PET-OMat-S (machine-learned potential) gives Cd5Mg3S7Te in Cm a Hill-averaged shear modulus G_H of 17.09 GPa, a VRH-averaged elastic modulus E of 46.03 GPa, a VRH Poisson's ratio of 0.347, a longitudinal wave velocity of the polycrystalline aggregate of 4.309 km/s, an aggregate shear-wave velocity V_S of 2.087 km/s and a Debye temperature from elastic constants of 235.4 K.
MACE-MPA-0 (machine-learned potential) predicts that Li4AlGa3O8 in P1 has a wavenumber of the lowest-lying optical phonon at the Brillouin zone centre (negative if imaginary) of 133.7 cm⁻¹.